First-principles data

[r2SCAN+rVV10] Cs2YCuP2 (P-4m2): theoretical band gap = 1.3 eV
[r2SCAN meta-GGA] Ti2Mo2Mn (R-3m, rhombohedral): highest magnetic moment on any atom = 2.46 μB, net magnetization = 0.00 T, absolute spin polarisation at the Fermi level = 0.00 %, energy change from FM to the most stable non-FM ordering = -7 meV per magnetic atom
[r2SCAN meta-GGA] KCuTiS3 (Cmcm, orthorhombic): ΔEf = -1.3 eV per atom
[r2SCAN meta-GGA] Sr4BiSe2I(105) surface (I4/mmm, tetragonal) (remark: perhaps lowered by a distortion): E_surf = 0.4 J/m^2
[HSE06 hybrid DFT] Na3ScGe2Se6 (C2, monoclinic): theoretical band gap = 2.8 eV
[r2SCAN meta-GGA] PrGeBO5 (P31): atomic volume = 12 Å³/atom
[r2SCAN meta-GGA] x-Ca2SiO4 (P21/c): elongation of the crystal's equilibrium form = 1.07, equilibrium crystal shape (ECS) flatness = 1.1, largest {hkl} Wulff area fraction = 25 %, average surface energy of the equilibrium crystal shape = 1.02 J/m^2, 5 nm particle formation energy = -3.195 eV per atom, sphericity of the Wulff shape = 0.93
[r2SCAN meta-GGA] Mg4Ir7As6(110) surface (Im-3m, cubic): E_surf = 1.2 J/m^2
[r2SCAN meta-GGA] Sc2ThN3 (P-3m1, trigonal): shear modulus of elasticity = 116 GPa, modulus of elasticity in tension = 287 GPa
[rev-vdW-DF2] BiCuOS (P4/nmm, tetragonal): magnetic moment per atom = 0.0 μB/atom
[r2SCAN+rVV10] Bi2ThO4I2 (I4/mmm, tetragonal): ΔEf = -2.1 eV per atom
[r2SCAN+rVV10] GdBi16InAs6Te18 (P1, triclinic): ρ = 7.54 g/cm3, E_hull (compound itself excluded from the hull) = 87 meV per atom, energy of cohesion = 2.86 eV per atom
[DD-r2SCANH with spin-orbit coupling] BiZn7O3F13 (P21, monoclinic): DD-r²SCANH Eg(min. direct) − Eg(fundamental) = 0.20 eV
[r2SCAN+rVV10] GeSi7 (Pbam): ρ = 2.71 g/cm3, E_hull (compound itself excluded from the hull) = 47 meV per atom, energy of cohesion = 4.68 eV per atom
[r2SCAN meta-GGA] Ac2Pd6Si (Fm-3m, cubic): ρ = 10.47 g/cm3, energy of cohesion = 4.90 eV per atom, N(EF) = 0.195 per eV per atom
[r2SCAN+rVV10] NaNbTe2 (P63/mmc, hexagonal): atomic volume = 25 Å³/atom